tetragonal ZnGeP2(110)/tetragonal CuGaS2(110) was studied in r²SCAN+rVV10 with HSE06 band edges, where its valence band step from CuGaS2 to ZnGeP2 equals 0.375 eV and its conduction band step from CuGaS2 to ZnGeP2 equals 0.0590 eV.
Fd-3m MgSc2S4(110) on R3m GeTe(11-20) was studied in r²SCAN+rVV10 with HSE06 band edges, where its valence band step from GeTe to MgSc2S4 equals -1.85 eV and its conduction band step from GeTe to MgSc2S4 equals 0.0506 eV.